Simulation summary

Task: estimate the PW91 result for GaScN2 in P4/mmm (remark: doubtful: it includes the strain energy of another functional's geometry).
Answer: E_f -0.91 eV/atom

Task: estimate the DFT-PBEsol result for Ba3CaSi8 in Cmmm, no. 65.
Answer: E_f -0.36 eV/atom

Q: What does SevenNet-0 (machine-learned potential) give for SmPd2Al2 in I4/mmm, no. 139 (remark: doubtful: it relaxed to a cell whose proportions differ from the given one's by over 8%)?
A: The E_f is -0.88 eV/atom.

Task: estimate the DFT-PBEsol result for ZnPb4Se5 in I-4m2, no. 119.
Answer: E_f -0.31 eV/atom

Task: estimate the PET-OMat-S (machine-learned potential) result for Ta2MoSi6 in C222, no. 21.
Answer: E_f -0.46 eV/atom

Q: What does PET-OMAD-S (machine-learned potential) give for LiAg2 in P-3m1?
A: The E_f is -0.10 eV/atom.

Task: estimate the DFT-PBE result for BaPbZr2O6 in P4/mmm (remark: doubtful: it includes the strain energy of another functional's geometry).
Answer: E_f -2.86 eV/atom

Q: What does DFT-r2SCAN give for SiGe in I-4m2, no. 119 (remark: doubtful: it includes the strain energy of another functional's geometry)?
A: The E_f is 0.45 eV/atom.

Task: estimate the rev-vdW-DF2 result for GeSSe in C2/m, no. 12.
Answer: E_f -0.23 eV/atom

Task: estimate the r2SCAN+D3(BJ)+SOC result for Pt2SSe3 in P3m1, no. 156 (remark: doubtful: it includes the strain energy of another functional's geometry).
Answer: E_f -0.43 eV/atom

Task: estimate the DFT-PBEsol result for CsGeBrI2 in Pmm2, no. 25.
Answer: E_f -1.12 eV/atom

Task: estimate the SevenNet-l3i5+D3(BJ) (machine-learned potential) result for BaZrSi2O7 in Imma, no. 74.
Answer: E_f -2.74 eV/atom